initially bare MgO(100), after adsorbing 8.5 HBr per nm², 1.41 nm² cell by r2SCAN+rVV10 (remark: a rebuilt layer, which a real surface needn't reach) → number of broken back bonds per cell 20
acac overlayer on the mixed Al/Ni termination of NiAl(110), 0.94 nm² cell, acac: acetylacetonate by r2SCAN+rVV10//rev-vdW-DF2 (remark: not checked against measurements; the surface itself rearranges; at best metastable in rev-vdW-DF2; may be far too high, as forms that rebuild the surface were set aside) → integral formation energy per adsorbate at 5.3 nm⁻² coverage, vs. CH4(g), H2O(g) and H2(g) 5.88 eV